Computed values

- CH3 adsorbed on Ru(10-15) precovered with 2.4 Me-amd per nm², 1.69 nm² cell, Me-amd: N,N'-dimethylacetamidinate: RPBE//rev-vdW-DF2 (remark: the same calculation in rev-vdW-DF2 missed its lab check on clean surfaces) adsorption energy (negative if bound) -1.43 eV
- MoBr4 on Mo(110) with 10.7 preadsorbed CO per nm², slab cell with a surface area of 1.12 nm²: rev-vdW-DF2 (remark: this method missed its lab check on clean surfaces; it may split as it lands; a ligand has nearly left the adsorbed molecule) adsorption energy (negative if bound) -1.87 eV